First-principles data

Q: What does HISS give for an As vacancy near the interface of Al2O3 on cation-terminated In0.5Ga0.5As(001) (2.0 Å into the In0.5Ga0.5As from interface 1, the upper cation-terminated (001) face of In0.5Ga0.5As against Al2O3, at a site bonded to 2 Ga + 2 In) (remark: one site in one model; a metastable level in HSE06; includes a wider rearrangement of the stack; the same calculation in HSE06 missed its lab check)?
A: The transition level above valence band of In0.5Ga0.5As (0/-1) is 0.74 eV.